compound	symmetry	system	functional	remark	⁶⁹Ga isotropic hyperfine coupling [MHz]	dipolar hyperfine coupling T(⁶⁹Ga) (A∥ = A_iso + 2T) [MHz]
wurtzite GaN	P63mc	B on Ga's site next to interstitial Ga, charge 0, spin 1/2, about Cs symmetry, nucleus: Ga with 3 N at 1.93 to 1.95 Å and 1 B at 2.02 Å, 2.74 Å from the atom with the most spin	HSE06	the isotropic part lacks core polarization	897	62.4